Computed values

Q: What does r2SCAN+SOC give for the (11-20) surface of hexagonal BaAuSn (P6_3/mmc) (7.0 Å film)?
A: The WF is 3.37 eV.

Task: estimate the DFT (LDA) result for a (311) film of PtAl2 (about 7 Å thick, with In for the outermost Al).
Answer: WF 4.58 eV

Task: estimate the DFT-r2SCAN result for the (010) surface of orthorhombic InAuZrTe3 (Cmcm) (7.5 Å film).
Answer: WF 4.11 eV

Task: estimate the DFT-HSE06 result for a (100) film of Ag8Ge (about 9 Å thick, with Zn for the outermost Ag) (remark: doubtful).
Answer: WF 3.95 eV

Task: estimate the DFT-r2SCAN result for the (010) surface of HfTi2Se (Cmcm) (14.6 Å film).
Answer: WF 3.63 eV

Q: What does DFT-HSE06 give for a (101) slab of CaY4Pt5 (about 10 Å thick ({510} on the underlying cubic axes), with Pd for the outermost Pt)?
A: The WF is 3.53 eV.

Q: What does r2SCAN+D3(BJ) give for the (001) surface of tetragonal V4AgS8 (I-4m2) (9.6 Å film)?
A: The WF is 5.83 eV.

Task: estimate the DFT-HSE06 result for the (10-10) surface of hexagonal CeSn (P6_3/mmc) (15.1 Å film).
Answer: WF 4.28 eV

Task: estimate the DFT-PBEsol result for the (001) surface of orthorhombic MgTbNi (Cmcm) (7.9 Å film).
Answer: WF 3.37 eV

Task: estimate the DFT-HSE06 result for the (110) surface of Ge3Se4 (C2/m) (10.7 Å film).
Answer: WF 5.07 eV

Q: What does DFT-HSE06 give for the (100) surface of tetragonal CaGa2Al2 (P4/nmm) (4.3 Å film)?
A: The WF is 3.93 eV.

Task: estimate the MS-PBEl result for a (001) slab of SrMg2Ag (about 13 Å thick).
Answer: WF 3.24 eV

Task: estimate the DFT-PBEsol result for the (100) surface of tetragonal SrIr2In2 (P4/nmm) (4.5 Å film).
Answer: WF 3.20 eV

Q: What does DFT-HSE06 give for the (010) surface of monoclinic Sr4Ca3Zn2 (C2/m) (8.5 Å film)?
A: The WF is 2.67 eV.

Q: What does r2SCAN+rVV10 give for the (100) surface of tetragonal Ba8Ca (I4/mmm) (19.1 Å film)?
A: The WF is 2.42 eV.

Q: What does DFT-PBEsol give for the (100) surface of tetragonal LaRuIrP2 (P4/nmm) (6.3 Å film)?
A: The WF is 3.88 eV.

Q: What does DFT-PBEsol give for the (110) surface of inverse Heusler Fe2CoGe (6.0 Å film)?
A: The WF is 4.84 eV.

Q: What does HISS give for the (100) surface of monoclinic ordered Hf0.4Zr0.6C (C2/m) (9.5 Å film)?
A: The WF is 3.53 eV.

Q: What does DFT-PBEsol give for the (100) surface of tetragonal Na2SrCoO4 (I-4) (14.2 Å film)?
A: The WF is 4.81 eV.

Q: What does HSE12s give for a (100) film of TiWCu (about 8 Å thick (on the ordered crystal's own axes))?
A: The WF is 3.79 eV.

Task: estimate the DFT-PBEsol result for the (101) surface of tetragonal MnFeAl (P4/nmm) (10.7 Å film).
Answer: WF 4.31 eV

Q: What does DFT-PBEsol give for the (010) surface of orthorhombic Cu2GeS2Se (Imm2) (11.2 Å film)?
A: The WF is 4.61 eV.

Q: What does optB88-vdW give for the (10-10) surface of hexagonal Mg3Pd2Ag3 (P-62m) (18.8 Å film)?
A: The WF is 4.24 eV.

Q: What does PBEsol+SOC give for the (111) surface of L12 PtNi3 (Pm-3m) (4.2 Å film)?
A: The WF is 5.31 eV.